First-principles data

Calculations on Ca2Al3C4 (space group R-3m) (gap: HSE06, wavelength: 207, period: 100, width: 30, height: 150) with r2SCAN with the gap of HSE06, with independent particles yield a film refractive index at 207 nm of 2.64 and a film extinction coefficient at 207 nm of 1.43.